HSE gives BaPb4Te4S (Immm) a density of 7.284 g/cm³, a mean distance to the nearest neighbour of 3.199 Å, a lattice constant a of 4.609 Å, a lattice constant b of 6.473 Å, a lattice constant c of 23.05 Å and a mean distance from Te to its 6 nearest neighbours of 3.283 Å.
r²SCAN gives KAuBr6 (P-1) a lattice constant a of 5.193 Å, a lattice constant b of 7.292 Å and a lattice constant c of 7.743 Å.
DFT-LDA gives a (110) film of MgCo3Al2 (about 8 Å thick) a density of states within about 0.2 eV of the Fermi level of 1.221 states/eV per atom, a spin polarisation near the Fermi level of -56.14 % and a largest spin moment on one atom of 0.714 μB.
GGA-PBEsol predicts that Pd7SnSb2 (Fmmm) has a density of states within about 0.4 eV of the Fermi level of 0.341 states/eV per atom.